Simulation summary

At the r2SCAN ΔSCF on r2SCAN+rVV10 geometries level, an N atom (bonded to 2 C and Hf; N-C 1.45 Å, N-Hf 2.06 Å) of intact adsorbed HfCp(NMe2)3 on (2×1)-reconstructed Si(100) surface with each dimer atom capped by one F (adsorption density 0.85 nm⁻²) (remark: not checked against measurements; partly dissociated, with a bond stretched by over 18%; at best metastable, as a reacted form is lower) shows a core-level N 1s binding-energy shift relative to N bonded to 2 C and Hf in gaseous HfCp(NMe2)3, a mean over 3 such atoms of 0.60 eV, a ground-state (initial-state) contribution to the N 1s binding-energy shift relative to N bonded to 2 C and Hf in gaseous HfCp(NMe2)3, averaged over 3 such atoms of 1.58 eV and a final-state (screening) part of the N 1s shift relative to N bonded to 2 C and Hf in gaseous HfCp(NMe2)3, a mean over 3 such atoms of -0.98 eV. According to r2SCAN ΔSCF on r2SCAN+rVV10 geometries, an N atom (in C2H6N; bonded to 2 C, and to Si of the surface) of reacted Sn(NMe2)4 (split into C6H18N3Sn (on Ge and Si) and C2H6N (on Si)) on Si₀.₅Ge₀.₅(100)-p(2×2) (clean, asymmetric-dimer model) (adsorption density 0.82 nm⁻²) (remark: not checked against measurements; one random arrangement of the alloy; other products may be lower) has a ΔBE(N 1s) relative to N bound to 2 C and Sn in TDMASn vapor of -0.15 eV, an initial-state component of the N 1s chemical shift with respect to N with one Sn and 2 C neighbours in tetrakis(dimethylamido)tin(IV) vapour of 1.32 eV and a ΔE_FS, final-state part of the N 1s CLS referenced to N bound to 2 C and Sn in gaseous Sn(N(CH3)2)4 of -1.47 eV. According to PBEsol ΔSCF on r2SCAN geometries, the arsenic-calcium pair (As_N–Ca_Ga) in GaN (charge +3, atom: N with 1 As at 1.89 Å, 2 Ga at 1.94 to 1.96 Å and 1 Ca at 2.24 Å, 1.7 Å from the defect) (remark: such values missed their lab check) has a ΔBE(N 1s) vs. defect-free bulk of 1.02 eV. At the HSE06 ΔSCF on r2SCAN+rVV10 geometries level, an N atom (in C6H18N3Sn; bonded to 2 C and Sn; one of 2 alike) of the adsorbed product of the step N-H* + Sn(NMe2)4 → N-Sn(NMe2)3* + HNMe2 on AlN(10-10), with one NH2 on each top Al and one H on each top N (coverage 1.08 per nm²) (remark: not checked against measurements; the product may have lower forms) shows a ΔBE(N 1s) relative to N bound to 2 C and Sn in TDMASn vapor of -2.10 eV. At the r2SCAN ΔSCF on r2SCAN+rVV10 geometries level, an N atom (bonded to 2 C and Si, and to Si of the surface) of intact adsorbed SiMe3(NMe2) on bare (101̄0) face of beta-Si₃N₄ (adsorption density 0.76 nm⁻²) (remark: not checked against measurements; a bond of the surface opens) shows a N 1s core-level shift relative to N bonded to 2 C and one Si in gas-phase SiMe3(NMe2) of 2.79 eV, a N 1s core-electron binding-energy shift excluding final-state relaxation, relative to N coordinated by 2 C and Si in gas-phase SiMe₃(NMe₂) of 4.17 eV and a core-hole screening contribution to the N 1s BE shift with respect to N bonded to 2 C and one Si in the free Me3SiNMe2 molecule of -1.38 eV. At the PBEsol ΔSCF on HSE06 geometries level, an N atom (bonded to 3 Si at 1.74 to 1.79 Å; 2.7 Å from the defect's centre; 0.4 Å into the Si from the interface) at an N vacancy with added 2 F (charge 0; spin moment 1 μB; at the interface) in a stack of (001)Si/Si₃N₄ structure (remark: atoms' shifts narrowly missed their lab check; one small model of the interface; the mean of any spin-split line; includes this model's interface dipole) shows a N 1s XPS peak shift toward higher binding energy from the average position inside the amorphous Si₃N₄ before the defect is introduced of -0.31 eV. According to PBEsol ΔSCF on r2SCAN+rVV10 geometries, an N atom (bonded to C and Ta) of intact adsorbed Ta(NtBu)(NEt2)3 on bare (0001) surface of α-Al₂O₃ (adsorption density 0.73 nm⁻²) (remark: not checked against measurements; partly dissociated, with a bond stretched by over 18%) has a core-level N 1s binding-energy shift (relative to N bonded to C and Ta in gaseous Ta(NtBu)(NEt2)3) of 0.67 eV. According to HSE06 ΔSCF on r2SCAN+rVV10 geometries, an N atom (in C8H26N4Zr; bonded to H, 2 C and Zr; donating an H bond to O; one of 2 alike) of reacted Zr(NMe2)4 (turned into C8H26N4Zr (with H2 from the slab, on O)) on hydroxylated monoclinic HfO₂(001) surface (7.6 bridging OH/nm²) (adsorption density 0.95 nm⁻²) (remark: not checked against measurements; other products may be lower) has a N 1s XPS chemical shift referenced to nitrogen bonded to 2 C and Zr in gaseous tetrakis(dimethylamido)zirconium(IV) of 1.78 eV. At the PBEsol ΔSCF on r2SCAN+rVV10 geometries level, an N atom (bonded to 2 C and Zr, and to Cu of the surface; one of 2 alike) of intact adsorbed Zr(NMe2)4 on adsorbate-free Cu(111) (adsorption density 0.67 nm⁻²) (remark: not checked against measurements) shows a N 1s XPS chemical shift vs. N bonded to 2 C and Zr in gas-phase Zr[N(CH3)2]4 (adsorbate-free surface work function added) of 0.26 eV. At the r2SCAN ΔSCF level, Al on B's site next to a vacancy of N in h-BN [P63/mmc] (at the measured lattice, charge +1, atom: N with 2 B at 1.40 to 1.43 Å and 1 Al at 1.77 Å, 1.8 Å from the defect) (remark: such values missed their lab check) shows a ΔBE(N 1s) vs. defect-free bulk of -0.37 eV, an initial-state component of the nitrogen 1s XPS chemical shift, referenced to the defect-free host of -0.26 eV and a screening contribution to the N 1s binding-energy shift with respect to the pristine crystal of -0.11 eV. According to r2SCAN ΔSCF on r2SCAN+rVV10 geometries, an N atom (bonded to 2 C and Hf, and to Zn of the surface) of intact adsorbed HfCp(NMe2)3 on pristine am-InGaZnO₄ surface (adsorption density 0.86 nm⁻²) (remark: not checked against measurements; one small patch, and a learned potential made the glass) has a core-level N 1s binding-energy shift relative to N bonded to 2 C and Hf in gaseous HfCp(NMe2)3, a mean over 3 such atoms of 1.41 eV, a ground-state (initial-state) contribution to the N 1s binding-energy shift relative to N bonded to 2 C and Hf in gaseous HfCp(NMe2)3, averaged over 3 such atoms of 2.52 eV and a final-state (screening) part of the N 1s shift relative to N bonded to 2 C and Hf in gaseous HfCp(NMe2)3, a mean over 3 such atoms of -1.11 eV. At the PBEsol ΔSCF on HSE06 geometries level, an N atom (bonded to 3 Si at 1.64 to 1.70 Å; 4.6 Å from the defect's centre; 3.7 Å into the amorphous Si3N4 from the interface at the N face (000-1) of Al0.25Ga0.75N) at an N vacancy (charge +1; 0.8 Å into the Al0.25Ga0.75N from the interface at the N face (000-1) of Al0.25Ga0.75N) in a stack of Si₃N₄/Al₀.₂₅Ga₀.₇₅N stack with interfaces on the polar Al₀.₂₅Ga₀.₇₅N faces (remark: atoms' shifts narrowly missed their lab check; one small model of the interface; includes this model's interface dipole) shows a N 1s core-level shift (CLS) from the mean binding energy inside the Al₀.₂₅Ga₀.₇₅N in the absence of the defect of 0.03 eV, an initial-state component of the N 1s binding-energy shift, referenced to the average peak position inside the pristine Al₀.₂₅Ga₀.₇₅N of -0.78 eV and a contribution of final-state effects to the nitrogen 1s XPS peak shift from the mean position inside the Al₀.₂₅Ga₀.₇₅N without the defect of 0.81 eV.